First-principles data

* InGaZnO4 (amorphous, low density, 5.24 g/cm³), O atom (bonded to 3 In and 1 Zn; 3.35 Å from the defect) at interstitial H (charge +1; as a hydroxyl; nearest metals Zn at 2.4 Å, Zn at 2.5 Å, In at 2.7 Å, Ga at 3.5 Å and In at 3.6 Å): HSE06 on r²SCAN geometries (remark: such values missed their lab check; a learned potential made the glass) C_Q (e²qQ/h) of ¹⁷O 2.57 MHz
* amorphous In-Ga-Zn-O (In:Ga:Zn = 1:1:2), Zn atom (bonded to 4 O at 1.90 to 2.22 Å), defect-free, quenched sample 1: HSE06 on r²SCAN geometries (remark: such values missed their lab check; a learned potential made the glass; the sign means little, as η is near 1) electric quadrupole interaction constant C_Q(⁶⁷Zn) 29.6 MHz